The reaction C2H4(g) → C2H4* (addition to dangling bonds; one C atom bonds to each site) at two neighbouring top atoms (bare C and bare C) on otherwise H-covered 4H-SiC(000-1) (0.98 nm² cell) was studied in rev-vdW-DF2//r2SCAN+rVV10 (remark: not checked against measurements), where its reaction energy (from the separated reactants to the product) equals -3.73 eV.
Within r2SCAN+rVV10//rev-vdW-DF2, the reaction H2* + O* → OH* + H* on Ru(0001) (remark: not checked against measurements) is found to have a reaction energy (each species adsorbed separately) of 0.04 eV.
The reaction Ge2H6(g) → GeH3* + GeH3* (dissociative adsorption; the two halves go to facing atoms of two dimer rows) at whichever two nearby dimer atoms give the lowest path (bare Si and bare Si) on clean Si(001)-2x1 (lateral cell area of 2.36 nm²) was studied in RPBE//r2SCAN+rVV10 (remark: not checked against measurements; a state with two lone dangling bonds may have a lower, spin-polarized form), where its reaction energy (from the separated reactants to the product) equals -1.23 eV.
the reaction MoCl4* + Si(CH3)3* → MoCl3* + SiCl(CH3)3* on Mo(110) was studied in optB88-vdW//rev-vdW-DF2 (remark: this method puts whole depositions too far uphill), where its reaction energy (each species adsorbed separately) equals 1.68 eV.
The reaction HfCl4 → HfCl3* + Cl* at a full inhibitor layer of methanesulfonic acid (bound by MeSO3H + OH* → CH3SO3* + H2O; 4.2 per nm²), less one molecule per cell, on amorphous HfO2 with 6.7×10¹⁴ OH/cm² (slab cell with a surface area of 1.19 nm²) was studied in optB88-vdW//r2SCAN+rVV10 (remark: not checked against measurements; one patch of a glass that a learned potential made; other bonds change too; the reference layer relaxed to a lower form), where its reaction energy (from the separated reactants to the adsorbed products) equals -0.60 eV.
The reaction HfI4 → HfI3* + I* at a full inhibitor layer of aniline (bound by aniline → C6H6N* + ½ H2; 2.0 per nm²), less one molecule per cell, on bare W(110) slab (slab cell with a surface area of 1.48 nm²) was studied in optB88-vdW//r2SCAN+rVV10 (remark: not checked against measurements), where its reaction energy (from the separated reactants to the adsorbed products) equals -4.18 eV.
*CH2CCCHCHC → *CHCCCHCHC + *H over Rh(211) was studied in optB88-vdW//rev-vdW-DF2 (remark: not checked against measurements), where its reaction energy (each species adsorbed separately) equals -0.05 eV.
the reaction SiH* → H* + Si* on Ni/Si-terminated NiSi(010) (axes b < a < c) was studied in rev-vdW-DF2 (remark: not checked against measurements), where its reaction energy (each species adsorbed separately) equals -0.10 eV.
the reaction CoH(PF3)3* → Co(PF3)3* + H* on Co/Si-terminated CoSi(100) was studied in RPBE//rev-vdW-DF2 (remark: this method puts whole depositions too far uphill), where its reaction energy (each species adsorbed separately) equals 0.17 eV.
CH3OH(ads) → CH2OH(ads) + H(ads) on Si-terminated tetragonal MoSi2(112) was studied in rev-vdW-DF2 (remark: not checked against measurements), where its reaction energy (each species adsorbed separately) equals -0.35 eV.
Within r2SCAN+rVV10, the etch step (*N)3SiF + CHF3(g) → (*N)2SiF2 + *N(CHF2) (CHF3 breaking the Si-N back bond) on amorphous Si3N4 with surface concentrations [F] = 4.3 nm⁻² and [NH] = 4.3 nm⁻² (fourfold-coordinated Si, initially 1.58 Å from F and 1.73/1.77/1.80 Å from its N neighbors, 1.73 Å bond dissociates, 1.16 nm² simulation cell) (remark: not checked against measurements; its edge-sharing tetrahedra may be unusually reactive; one patch of a glass that a learned potential made; one site of one small amorphous model; the surface is metastable, as it has a lower form) is found to have a reaction energy (from the separated reactants to the product) of 0.59 eV.
The reaction H* + H* → H2(g) (recombinative desorption) at the two atoms of one dimer (Ge-H and Ge-H) on otherwise clean Ge(001)-2x1 strained in plane by −3.0% (lateral cell area of 2.41 nm²) was studied in RPBE//r2SCAN+rVV10 (remark: not checked against measurements; other bonds change too; the surface rearranged as it relaxed), where its reaction energy (to the separated products) equals 0.64 eV, its reaction energy (to the adsorbed products, before desorption) equals 0.66 eV and its desorption energy of the gaseous product equals -0.03 eV.
The reaction [C2H2N3]* + Ru(tmm)(CO)3 → [C2H2N3]Ru(tmm)(CO)2* + CO (Ru(tmm)(CO)3 = tricarbonyl(trimethylenemethane)ruthenium) at a full inhibitor layer of 1,2,4-triazole (bound by triazole + OH* → C2H2N3* + H2O; 3.4 per nm²) on amorphous SiO2 with 4.1 OH per nm² (1.45 nm² cell) was studied in HSE06-D3(BJ)//r2SCAN+rVV10 (remark: not checked against measurements; one patch of a glass that a learned potential made; the slab has a lower form), where its reaction energy (from the separated reactants to the adsorbed products) equals 0.35 eV and its reaction energy (from the separated reactants to the separated products) equals 0.54 eV.
CH3CH2CH2* → CH3CHCH2* + H* on Al/Ir-terminated IrAl(110) was studied in rev-vdW-DF2 (remark: not checked against measurements), where its reaction energy (each species adsorbed separately) equals -0.60 eV.
Within rev-vdW-DF2, CH3OH* → CH3* + OH* on Si-terminated NbSi2(10-12) (remark: not checked against measurements) is found to have a reaction energy (each species adsorbed separately) of -1.91 eV.
the reaction Ta((CH3)3CN)(N(CH3)2)3* → Ta((CH3)3CN)(N(CH3)2)2* + N(CH3)2* on N-terminated ε-TaN(10-11) was studied in optB88-vdW//rev-vdW-DF2 (remark: this method puts whole depositions too far uphill), where its reaction energy (each species adsorbed separately) equals -1.94 eV.
Within r2SCAN+rVV10//rev-vdW-DF2, the reaction Al(N(CH3)2)2F* → Al(N(CH3)2)F* + N(CH3)2* on Al-terminated γ-TiAl(110) (remark: this method puts whole depositions too far uphill; the slab's lower magnetic state isn't used) is found to have a reaction energy (each species adsorbed separately) of 0.42 eV.
Within rev-vdW-DF2, the reaction SiH* → H* + Si* on Si-terminated C49-TiSi2(021) (axes a < c < b) (remark: not checked against measurements) is found to have a reaction energy (each species adsorbed separately) of 0.02 eV.
The reaction Si-Si + HF → Si-F + H-Si of one molecule with one Si-Si bond in hydrogenated amorphous silicon carbide (SiC:H) with 42% H (modelled as Si40C44H60) (at one 2.21 Å bond picked as typical, with the attacked Si bonded to 1 H, 2 C and 1 Si, and the leaving Si to 3 C and 1 Si at angles of 88°, 100° and 115° to the bond) was studied in r2SCAN on r2SCAN+rVV10 geometries (remark: the same calculation in r2SCAN+rVV10 missed its lab check on reaction energies; the glass is a bond-switching model; other bonds change too; the attacked bond doesn't fully break), where its reaction energy (from the free gas and the empty glass, negative if favourable) equals 0.00 eV.
CH2CCCCH2* dissociation to CH2CC* + CH2C* over the Ru/Si-terminated CsCl-type RuSi(110) slab was studied in optB88-vdW//rev-vdW-DF2 (remark: not checked against measurements), where its reaction energy (each species adsorbed separately) equals -0.29 eV.
the reaction HCHO* → CH2* + O* on Al-terminated Al3Ti(110) was studied in rev-vdW-DF2 (remark: not checked against measurements), where its reaction energy (each species adsorbed separately) equals -1.77 eV.
The reaction N-H* + RuO4 → N* and (RuO4·H)* on TiN(111), with a full layer of NH in the places of the next N (0.93 nm² cell) was studied in optB88-vdW//r2SCAN+rVV10 (remark: not checked against measurements), where its reaction energy (from the separated reactants to the adsorbed products) equals -2.42 eV.
the reaction SiH2OC(CH3)(CHC(CH3)(O))* → acac* + SiH2* on Si-terminated MnP-type RhSi(011) (axes b < a < c) (acac: acetylacetonate) was studied in optB88-vdW//rev-vdW-DF2 (remark: not checked against measurements), where its reaction energy (each species adsorbed separately) equals 0.82 eV.
the surface step Ir(CH3C(O)CC(CH3)O)(CO)2* → Ir(CO)2* + CH3C(O)CC(CH3)O* on the Ir(211) surface was studied in rev-vdW-DF2 (remark: this method puts whole depositions too far uphill), where its reaction energy (each species adsorbed separately) equals -0.64 eV.
the reaction AlH(iPr-amd)* → Al(iPr-amd)* + H* on Cu(111) (iPr-amd: N,N'-diisopropylacetamidinate) was studied in rev-vdW-DF2 (remark: this method puts whole depositions too far uphill), where its reaction energy (each species adsorbed separately) equals -0.08 eV.
The reaction Al(CH3)3(g) + NH2* → NH(Al(CH3)2)* + CH4(g) (exchange with a surface group; the two bonds swap partners) at a surface Al atom on H-passivated AlN(0001), except at the reaction site (0.75 ML H coverage, H on an adjacent Al, 1.00 nm² surface cell) was studied in HSE06-D3(BJ)//r2SCAN+rVV10 (remark: not checked against measurements; the surface rearranged as it relaxed), where its reaction energy (from the separated reactants to the separated products) equals -1.81 eV.
the I2(a) → 2 I(a) step on a NiSi2(111) slab with Si termination was studied in optB88-vdW//rev-vdW-DF2 (remark: not checked against measurements), where its reaction energy (each species adsorbed separately) equals -1.88 eV.
the surface reaction cyclo[CH2CH2CH2CH2CH2CH2CH2CH2](ads) → cyclo[CH2CH2CH2CH2CH2CH2CH2CH](ads) + H(ads) on IrSi(011) (Si termination, b < a < c setting) was studied in r2SCAN+rVV10//rev-vdW-DF2 (remark: not checked against measurements), where its reaction energy (each species adsorbed separately) equals -0.62 eV.
Within RPBE//rev-vdW-DF2, CHCN* → CH* + CN* on Al-terminated RuAl(100) (remark: not checked against measurements) is found to have a reaction energy (each species adsorbed separately) of 0.91 eV.
The reaction Ge2H6 → GeH2(GeH3)* + H* on Si0.5Ge0.5(100)-(2×1), with one Cl on each dimer atom (1.22 nm² cell) was studied in ωB97M-V//r2SCAN+rVV10 (remark: not checked against measurements; one random arrangement of the alloy), where its reaction energy (from the separated reactants to the adsorbed products) equals 0.07 eV.
Within r2SCAN+rVV10, the reaction Si-CH3 + H2O → Si-OH + CH4 of one molecule with one Si-CH3 bond in amorphous carbon-doped silicon oxide (SiCOH) with a methyl/Si molar ratio of two thirds (represented by Si27C18O45H54) (for one representative 1.84 Å Si–C bond, attacked Si coordinated by 3 O and 1 C, leaving C by 3 H and 1 Si, at 109°, 110° and 113° to the breaking bond) (remark: this method missed its lab check on reaction energies; the glass is a bond-switching model) is found to have a reaction energy (from the free gas and the empty glass, with the by-product removed to the gas, negative if favourable) of -1.18 eV.
the reaction HI* → H* + I* on Sc/Si-terminated ScSi(010) (axes c < a < b) was studied in optB88-vdW//rev-vdW-DF2 (remark: not checked against measurements; the program warned about an electronic state), where its reaction energy (each species adsorbed separately) equals -2.51 eV.